Computed values

BaLaFeNbO6 [I-4], N substituting for O (6-fold site), 1 in 24 / HSEsol / M<sub>tot</sub> per cell: 17 Bohr magnetons / largest on-site spin moment: 4.111 Bohr magnetons
Au<sub>4</sub>Ga<sub>2</sub>In [R-3m, no. 166] / DFT-PBEsol (remark: without LO-TO splitting) / top zone-centre optical mode: 185 cm-1
Al<sub>3</sub>B<sub>2</sub>Ru<sub>4</sub> [P4/mmm, no. 123], neutral Al vacancy (VAl) (next to 8 Ru), 36 atoms per supercell / HISS / average DOS within approximately ±0.4 eV of the Fermi level: 0.239 states/eV per atom
Pb2HgO2Cl2 [C2/m], (010) surface, 9.7 Å film / DFT-HSE06 / EA: 2.73 eV
Cu3AgZn2Si2S8 [C2] / DFT-HSE06 / mixing energy relative to Cu<sub>2</sub>ZnSiS<sub>4</sub> and Ag<sub>2</sub>ZnSiS<sub>4</sub> in the I-4 structure: 16.48 meV/atom
CdMgS<sub>6</sub>Zn<sub>4</sub> [R3, no. 146], neutral Cd vacancy (VCd), 48-atom cell, chemical potentials of the pure elements / MACE-MPA-0 (machine-learned potential) / defect formation energy: 2.86 eV
KSbZn [P-6m2, no. 187], (11-20) surface plane, 11.2-Å-thick slab / optB86b-vdW / ionization potential (IP): 3.76 eV
Ca3Ni4In4 [I-43m], (001) surface, 3.8 Å film / DFT-PBEsol / E<sub>vac</sub> − E<sub>F</sub>: 4.31 eV